First-principles data

compound  symmetry  theory  result
ZnAgLi2F6  P1, #1  r2SCAN  m*_DOS (electrons) 19 m_0; CB effective density of states at room temperature 2e+21 cm⁻³; separation between the lowest conduction band and the next one of the same spin 3.42 eV; hole effective mass 7.0 m_0; hole density-of-states effective mass 9.6 m_0; effective density of states for holes at room temperature 7.5e+20 cm⁻³
IrLa2  P-3m1, #164  r2SCAN+rVV10  orbital-resolved DOS at E_F for La 5d (eV⁻¹ per La atom) 0.81; orbital-resolved DOS at E_F for La 4f (eV⁻¹ per La atom) 0.061; orbital-resolved DOS at E_F for Ir 5d (eV⁻¹ per Ir atom) 0.10
Bi2Te3  Fmm2, #42  r2SCAN+rVV10  mean energy of the filled tellurium 5p states measured from the valence band edge -2.26 eV
Np2TlK3Te6  C2/m, #12  r2SCAN+rVV10  orbital-resolved DOS at E_F for Tl 6s (eV⁻¹ per Tl atom) 0.51; orbital-resolved DOS at E_F for Tl 6p (eV⁻¹ per Tl atom) 0.012; orbital-resolved DOS at E_F for Np 6d (eV⁻¹ per Np atom) 0.13; orbital-resolved DOS at E_F for Np 5f (eV⁻¹ per Np atom) 0.34; orbital-resolved DOS at E_F for Te 5s (eV⁻¹ per Te atom) 0.005; orbital-resolved DOS at E_F for Te 5p (eV⁻¹ per Te atom) 0.28
TiRh5Ga2  I4/mmm  r2SCAN  CIELAB lightness 83; colour parameter a* 1; CIELAB b* -3; C*_ab 3
C10H6Cl6CuN2  C2/c  r2SCAN+rVV10  mean Cu Bader volume 12.4 Å3; mean C Bader volume 9.8 Å3; mean N Bader volume 12.2 Å3; mean H Bader volume 5.8 Å3; mean Cl Bader volume 30.3 Å3
Mn8WNb3  P3m1, #156  r2SCAN  volume 14 Å^3/atom
Zn3AuY4  P4/mmm, #123  r2SCAN  unscreened plasma frequency 3.69 eV; Fermi velocity v_F (rms) 3.87 ×10⁵ m/s; figure of merit ρ_0λ 15.2 ×10⁻¹⁶ Ω m²; minimum plasma frequency 3.13 eV; largest principal value of ω_p 3.93 eV; ρλ product along the best axis 13.7 ×10⁻¹⁶ Ω m²
Au4La2Ca3  P2_1/c, #14  r2SCAN  volume 27 Å^3/atom
C14H13N3O2S  P-1  r2SCAN+SOC  energy separation of the spin-split valence bands 0.00 meV; k-linear spin-splitting coefficient of the valence band 0.00 eV Å; conduction band spin-splitting energy 0.00 meV; conduction-band spin-splitting constant α 0.00 eV Å
Sn2AuPtBa  P4/nmm, #129  r2SCAN  unscreened plasma frequency 4.67 eV; Fermi velocity v_F (rms) 6.77 ×10⁵ m/s; figure of merit ρ_0λ 16.1 ×10⁻¹⁶ Ω m²; minimum plasma frequency 3.56 eV; largest principal value of ω_p 5.13 eV; ρλ product along the best axis 13.2 ×10⁻¹⁶ Ω m²
Gd2CuSe4O12  P2_1/c, #14  r2SCAN+U  selenium 4p occupation number per atom 2.1; mean energy of the filled selenium 4p states measured from the valence band edge -4.83 eV; oxygen 2p occupation number per atom 4.9; mean energy of the filled oxygen 2p states measured from the valence band edge -2.77 eV
PuCu2Ba2S5  C2/m, #12  r2SCAN  net spin moment 0.0 μB/atom
Ga3InAg3  P6_3/mmc, #194  r2SCAN  electric field gradient (EFG) V_zz at gallium nuclei -3.91 ×10²¹ V/m²; Ga quadrupolar asymmetry parameter η_Q 0.52; Ga quadrupolar coupling magnitude 16.1 MHz; highest nuclear quadrupole resonance frequency of gallium 8.43 MHz
Pt3Pd4Rh  Pmm2, #25  r2SCAN  minimum Pd–Pt interatomic distance 2.70 Å; minimum Rh–Pt interatomic distance 2.72 Å; Pd–Pd nearest-neighbor distance 2.75 Å; Pt–Pt nearest-neighbor distance 2.75 Å; minimum Rh–Pd interatomic distance 2.75 Å
Pb3SrF8  I4/mmm, #139  r2SCAN shifted to the HSE06 gap+SOC  optical absorption edge at 1 μm⁻¹ (direct transitions only) 5.78 eV; calculated absorption onset energy minus bandgap 0.23 eV; optical absorption edge at 10 μm⁻¹ (direct transitions only) 5.91 eV; α at 589 nm (direct transitions only) 0.00 per μm; theoretical maximum power conversion efficiency of a 0.5 μm thick solar cell from direct absorption 0.0 %
IrFeYO6  P-31c, #163  r2SCAN+U shifted to the HSE06 gap  n(0) 2.99; electronic dielectric constant 8.91; RI at 589 nm 3.07; Δn (long-wavelength limit) 0.145; birefringence value (Δn) at λ = 589 nm 0.023; optical absorption edge at 1 μm⁻¹ (direct transitions only) 1.61 eV
ordered Cs0.5Na0.5BaI3  R3, #146  r2SCAN+rVV10  average Cs Bader charge 0.83 e; average Na Bader charge 0.88 e; average Ba Bader charge 1.52 e; average I Bader charge -0.79 e
CeTe2S  Cmcm, #63  r2SCAN+rVV10  magnitude of the Ce spin magnetic moment with spin-orbit coupling 0.96 μB
SnMnO4  I4_1md, #109  HSE06  calculated band-gap energy 2.4 eV
Pb4Fr3F12  Im-3m, #229  r2SCAN  minimum Pb–F interatomic distance 2.39 Å; minimum Fr–F interatomic distance 3.24 Å
RuSmGe  Pnma, #62  r2SCAN  C11 194 GPa; C12 80.1 GPa; C13 96.3 GPa; C22 200 GPa; C23 104 GPa; C33 164 GPa
Ga3Ta2Ti4C3  C2/c, #15  r2SCAN  B_0 167 GPa
Mg2BaSe3  Immm, #71  r2SCAN+SOC  energy separation of the spin-split valence bands 0.00 meV; k-linear spin-splitting coefficient of the valence band 0.00 eV Å; conduction band spin-splitting energy 0.00 meV; conduction-band spin-splitting constant α 0.00 eV Å